Computed values

| formula | space group | method | plasma frequency [eV] | rms Fermi velocity [×10⁵ m/s] | resistivity times mean free path [×10⁻¹⁶ Ω m²] | lowest plasma frequency [eV] | highest plasma frequency [eV] | resistivity times mean free path along best axis [×10⁻¹⁶ Ω m²] |
|---|---|---|---|---|---|---|---|---|
| Ni9CuSb2 | P4/mmm | r2SCAN | 2.34 | 2.54 | 25.1 | 1.79 | 2.57 | 20.8 |